1. Na2MgSi3O8 (P21): G₀W₀@r²SCAN calculated lowest direct energy gap at the G0W0 level including spin–orbit interaction 8.14 eV, calculated G0W0+SOC direct–fundamental gap difference 0.02 eV
2. tetragonal Sn2CdMgAs4 (I-4), bands: hse06, direction: fastest, kelvin: 300, field: 100, length: 50, height: 0.42: ensemble Monte Carlo (on r²SCAN's valleys corrected by HSE06, with an input set by hand) (remark: with an input chosen by hand) average electron velocity over the first 50 nm at 100 kV/cm 5.09 10⁷ cm/s, MC-simulated electron mobility μ_n along the applied field 8500 cm² V⁻¹ s⁻¹
3. monoclinic CoTi2O10P2 (P21/c): r²SCAN+U mean atomic volume 11.6 A^3/atom
4. cubic ZrBa6S8 (Fm-3m): DFT-r2SCAN mass per unit volume 3.91 g/cm^3, E_hull (compound itself excluded from the hull) 33 meV atom⁻¹, cohesive energy of the solid 5.07 eV/atom
5. rhombohedral Zn4TeS3 (R3m): a calculation of effective masses (r²SCAN on HSE06's structure, without spin-orbit coupling) conduction-band density of states effective mass 0.18 m_0, density of states effective mass of holes m_dh 1.83 m_0, average hole effective mass 0.61 m_0, smallest vertical gap to the next band up among states near the conduction band edge 0.89 eV, m*_e along the lightest axis 0.18 m_0, maximum directional electron effective mass 0.19 m_0
6. monoclinic TaTlCl6 (C2/c): HSE06 with spin-orbit coupling where it matters, at 300 K HSE06 electron DOS mass 1.82 m_0
7. tetragonal Nb3Si, (210)-oriented surface: DFT-r2SCAN vacuum work function 3.96 eV
8. hexagonal Pd5GeSb (P63cm), (10-10)-oriented surface: DFT-r2SCAN surface energy per unit area 1.14 J/m^2
9. monoclinic NiMgSi2O6 (C2/c): r²SCAN+U mean atomic volume 10.0 A^3/atom
10. tetragonal ZnAg2GeTe4 (I-4), wavelength: 1150, thickness: 1500, diameter: 30, bias: 3, gap: HSE06, bands: hse06, hole mobility: 120: a device simulation on DFT inputs (remark: with an input set by hand) μ_h (photodiode) 120.0 cm² V⁻¹ s⁻¹
11. rhombohedral Ga4CdSb4Se (R3m): DFT-HSE06 calculated bandgap 0.71 eV
12. orthorhombic ZrY3N4 (Cmmm): DFT-r2SCAN r2SCAN resistivity of a square wire of width 8 nm at 300 K, including any spin-orbit correction 34.1 uOhm cm, Drude momentum relaxation time of electrons at 300 K in r2SCAN, with any spin-orbit coupling correction included 12.9 fs, Ziman resistivity ρ_e-ph at T = 77 K (r²SCAN plus SOC correction, if any) 0.97 uOhm cm, ħω_p (r2SCAN, incl. any SOC correction) 4.80 eV, r2SCAN phonon-limited temperature coefficient of resistivity α at 300 K with any correction for spin-orbit coupling 0.468 % per K, ρ_max/ρ_min over crystal directions 1.03
13. cubic Mo2MgO4 (Fd-3m), start: r²SCAN: spin-polarised G₀W₀@r²SCAN (with PBEsol+U's spin-orbit coupling added) E_g (r²SCAN+G₀W₀+SOC) 2.19 eV, conduction band edge spin splitting (r2SCAN+G0W0 with SOC) 0.00 eV, E(lowest empty d) − E_CBM (G₀W₀/r²SCAN + SOC) 0.00 eV
14. rhombohedral InZnAsTe (R3m): rev-vdW-DF2 calculated bandgap 0.13 eV
15. rhombohedral NiZnF6 (R-3): r²SCAN+rVV10 mean atomic volume 10.8 A^3/atom
16. rhombohedral TaCu3Se3S (R3m): DFT-HSE06 calculated bandgap 2.51 eV